Calculated properties

| compound | space group | case | method | result |
|---|---|---|---|---|
| CsAgCdO<sub>2</sub> | C2/m | same cell size and shape as CsNaCdO<sub>2</sub> | DFT (PBEsol) | minimum optical phonon frequency ω<sub>min</sub> at the Γ point (imaginary modes negative) -36.49 cm⁻¹ |
| Pt<sub>2</sub>CuIn | I4/mmm | - | HSE12s | average DOS within approximately ±0.2 eV of the Fermi level 0.225 states/eV per atom; ⟨v<sub>F</sub>⟩ 11.95 10⁵ m/s |
| tin dioxide | P4<sub>2</sub>/nmc | - | r2SCAN meta-GGA | frequency of the highest optical mode at Γ in the computed cell 735.8 cm⁻¹ |
| CaMgPd<sub>2</sub>Ga<sub>2</sub> | P-3m1 | - | r2SCAN meta-GGA | lattice parameter a 4.376 Å; lattice constant c 6.882 Å; ρ 6.063 g/cc; mean nearest-neighbor separation 2.697 Å |
| NaZr<sub>2</sub>BiTe<sub>2</sub> | R-3m | under 4.5 GPa | AM05+SOC | average DOS within approximately ±0.2 eV of the Fermi level 0.435 states/eV per atom |
| MgHgGe2As4 | I-4 | -1.2% uniaxial strain along [001] | r2SCANh | cell volume per atom 24.7 Å³ per atom |
| BSi<sub>2</sub>As | I-42d | (100)-plane biaxial strain: +0.5% | r2SCAN meta-GGA | strain energy 0.592 meV/atom; average in-plane stress (tensile positive) 1.162 GPa |
| Mg<sub>2</sub>CdSc<sub>6</sub>Zn<sub>3</sub> | Cmmm | - | DFT (PBEsol) | cell volume per atom 20.0 Å³ per atom |